Calculations on Al3CeCo2 [P6/mmm] with PBEsol yield a B0 of 127 GPa.
With r2SCAN, we obtain for CaPb2Te3 [P-3m1] (on the lattice of SrPb2Te3) a B0 of 33 GPa.
With r2SCAN, we obtain for AgAl2Se4 [P-42m] (on the lattice of AgAl2Te4) a B0 of 12 GPa.
With PBEsol, we obtain for CaIrLaZn [Amm2] a B0 of 63 GPa.